We ran DFT (r2SCAN) on Ga<sub>2</sub>Pd<sub>2</sub>Ca (I4/mmm, #139) and found that its heat of formation is -0.76 eV/atom. We ran hybrid DFT (HSE06) on Mg<sub>5</sub>CuO<sub>6</sub> (C2/m, #12) and found that its heat of formation is -2.42 eV/atom. When CrInO<sub>3</sub> (P2<sub>1</sub>/c, #14) is calculated with r2SCAN+U, the heat of formation is -2.07 eV/atom. We ran DFT (r2SCAN) on Ir<sub>3</sub>RuKAs<sub>4</sub> (Pma2, #28) and found that its heat of formation is -0.43 eV/atom.